Simulation summary

## YFe$_{2}$Ga$_{2}$C [P4/mmm], biaxially strained by -1.5% in the (001) plane
r²SCAN results
remark: without LO-TO splitting
highest optical phonon frequency at Γ: 589 1/cm

## Sr$_{2}$CuI$_{6}$ [C2/m]
rVV10 results
remark: without LO-TO splitting
highest optical phonon frequency at Γ: 205 1/cm

## Tl$_{3}$Ga$_{3}$S$_{3}$Te$_{2}$Se [P31m]
SevenNet-0+D3(BJ) (machine-learned potential) results
remark: without LO-TO splitting
highest optical phonon frequency at Γ: 237 1/cm

## GaAl$_{3}$N$_{2}$Sb$_{2}$ [Cmm2]
HSE06 results
remark: without LO-TO splitting
highest optical phonon frequency at Γ: 755 1/cm